Computed values

* MgCd$_3$Sb$_8$Si$_2$Br$_{16}$ (space group P3m1): HSE06 hybrid DFT calculated band gap 1.41 eV
* Na$_4$Ag$_2$MnCl$_8$ (space group P4/nmm): HSE06 hybrid DFT calculated band gap 3.68 eV
* KBa$_2$BiI$_2$ (space group P4/mmm): HSE06 hybrid DFT calculated band gap 0.63 eV
* RbGa$_3$O$_5$ (space group Pbcm): r2SCAN meta-GGA calculated band gap 3.21 eV